{"compound": "monoclinic ordered Hf0.5Ti0.5O2 (100) surface", "space_group": "C2/m, #12", "system": "thickness t = 15.0 Å", "method": "PBE", "remark": "doubtful: it includes the strain energy of another functional's geometry", "surface energy per unit area [J/m2]": 1.13}